DFT results

## titanium Σ7(21-30) grain boundary co-doped with copper and yttrium
GGA-PBE results
interfacial energy of the grain boundary: -0.075 J m⁻²
grain boundary segregation energy: -0.799 eV per solute
segregation energy E_seg of the most weakly bound solute atom: -0.466 eV
expansion normal to the grain boundary: 1.20 Å

## Ca-doped Ir Σ5(310) grain boundary
Our DFT code (PBE) results
interfacial energy of the grain boundary: -0.079 J m⁻²
grain boundary segregation energy: -2.42 eV per solute
segregation energy E_seg of the most weakly bound solute atom: -2.42 eV
expansion normal to the grain boundary: 1.16 Å

## 10 nm thick TiN with Mg-decorated Σ5(210) grain boundaries
VASP (PBEsol), unrelaxed results
interfacial energy of the grain boundary: 2.06 J m⁻²

## Σ5(310) Al boundary containing Co and Ni solutes
Our DFT code (PBE) results
interfacial energy of the grain boundary: -0.040 J m⁻²
grain boundary segregation energy: -0.424 eV per solute
expansion normal to the grain boundary: 1.03 Å

## Σ7(21-30) GB in Ru with two segregated B solutes
GGA-PBE results
interfacial energy of the grain boundary: -0.198 J m⁻²
W_sep: 5.10 J m⁻²
embrittling potency of the solute: -0.201 eV per solute
segregation energy E_seg of the most weakly bound solute atom: -1.82 eV

## Σ11(113) grain boundary in platinum with segregated bismuth
GGA-PBE results
interfacial energy of the grain boundary: 0.032 J m⁻²
segregation energy E_seg of the most weakly bound solute atom: -0.729 eV
expansion normal to the grain boundary: 0.726 Å

## Ag Σ5(310) with two C
VASP (PBEsol) results
interfacial energy of the grain boundary: -1.72 J m⁻²
W_sep: 1.33 J m⁻²
expansion normal to the grain boundary: 0.987 Å

## Σ5(310) Ag boundary containing Be and O solutes
VASP (PBEsol) results
interfacial energy of the grain boundary: -1.39 J m⁻²
W_sep: 1.56 J m⁻²
expansion normal to the grain boundary: 0.953 Å

## Zr Σ7(21-30) with two Ni
Our DFT code (PBE) results
interfacial energy of the grain boundary: -0.703 J m⁻²
grain boundary segregation energy: -1.71 eV per solute
expansion normal to the grain boundary: 0.487 Å

## Re (10-11) twin with Ni and Si
Our DFT code (PBE) results
interfacial energy of the grain boundary: -0.541 J m⁻²
W_sep: 5.53 J m⁻²
embrittling potency of the solute: 0.840 eV per solute

## Σ5(310) Cu boundary containing C and Sc solutes
Our DFT code (PBE) results
interfacial energy of the grain boundary: -0.693 J m⁻²
grain boundary segregation energy: -1.03 eV per solute
expansion normal to the grain boundary: 1.22 Å

## Σ = 5 (210) boundary in tungsten with two B segregants
VASP (PBEsol) results
interfacial energy of the grain boundary: -3.35 J m⁻²
embrittling potency of the solute: -0.490 eV per solute
expansion normal to the grain boundary: 0.721 Å

## Pd Σ5(310) with B
VASP (PBEsol) results
interfacial energy of the grain boundary: 0.803 J m⁻²
embrittling potency of the solute: -0.296 eV per solute
segregation energy E_seg of the most weakly bound solute atom: -0.417 eV
expansion normal to the grain boundary: 0.598 Å

## Σ5(310) Mo boundary containing B and C solutes
VASP (PBEsol) results
interfacial energy of the grain boundary: -1.78 J m⁻²
embrittling potency of the solute: -0.626 eV per solute
expansion normal to the grain boundary: 0.461 Å

## Mo Σ5(310) with B and Be
GGA-PBE results
interfacial energy of the grain boundary: -1.06 J m⁻²
embrittling potency of the solute: -0.638 eV per solute
segregation energy E_seg of the most weakly bound solute atom: -1.88 eV
expansion normal to the grain boundary: 0.516 Å

## Ta Σ5(310) with two B
VASP (PBEsol) results
interfacial energy of the grain boundary: -1.49 J m⁻²
expansion normal to the grain boundary: 0.417 Å

## Nb Σ3(112) with two C
Our DFT code (PBE) results
interfacial energy of the grain boundary: -0.239 J m⁻²
grain boundary segregation energy: -0.390 eV per solute
embrittling potency of the solute: -0.527 eV per solute

## Nb-doped Cu Σ5(310) grain boundary
Our DFT code (PBE) results
interfacial energy of the grain boundary: -0.052 J m⁻²
grain boundary segregation energy: -1.22 eV per solute
embrittling potency of the solute: -0.954 eV per solute
segregation energy E_seg of the most weakly bound solute atom: -1.22 eV

## P-doped V Σ5(210) grain boundary
Our DFT code (PBE) results
interfacial energy of the grain boundary: 0.040 J m⁻²
grain boundary segregation energy: -1.42 eV per solute
embrittling potency of the solute: -0.219 eV per solute
segregation energy E_seg of the most weakly bound solute atom: -1.42 eV

## titanium Σ7(21-30) grain boundary co-doped with calcium and nickel
Our DFT code (PBE) results
interfacial energy of the grain boundary: -0.308 J m⁻²
grain boundary segregation energy: -1.06 eV per solute

## Y-doped Al Σ5(310) grain boundary
VASP (PBEsol) results
interfacial energy of the grain boundary: -0.276 J m⁻²
W_sep: 2.23 J m⁻²
segregation energy E_seg of the most weakly bound solute atom: -1.34 eV
expansion normal to the grain boundary: 1.09 Å

## Σ = 5 (210) boundary in aluminum with two Ni segregants
VASP (PBEsol) results
interfacial energy of the grain boundary: -0.248 J m⁻²
grain boundary segregation energy: -0.959 eV per solute
expansion normal to the grain boundary: 0.677 Å

## titanium Σ7(21-30) grain boundary co-doped with boron and nickel
Our DFT code (PBE) results
interfacial energy of the grain boundary: -0.142 J m⁻²
grain boundary segregation energy: -0.872 eV per solute
expansion normal to the grain boundary: 0.375 Å

## Σ5(210) Cu boundary containing B and W solutes
VASP (PBEsol) results
interfacial energy of the grain boundary: -0.882 J m⁻²
W_sep: 3.69 J m⁻²
expansion normal to the grain boundary: 0.879 Å